silver aluminum telluride (AgAlTe$_2$) [I-42d, tetragonal], Ge substitutional on Te, 1 of 16 replaced | DD-RSH-CAM (remark: doubtful) | theoretical widest DOS gap near the Fermi level E$_F$: 1.206 eV; vs measured: undoped AgAlTe2 (I-42d): band gap = 2.27 eV
NaLi$_2$AsO$_4$ [Pmn2$_1$, orthorhombic], N substitutional on O (site 2 of 3), 1 of 16 replaced | HSE06 | theoretical widest DOS gap near the Fermi level E$_F$: 2.867 eV | theoretical occupied-unoccupied gap: 2.867 eV | total spin moment m$_s$ of the cell: 1 μB | largest local spin magnetic moment μ$_{spin}$: 0.634 μB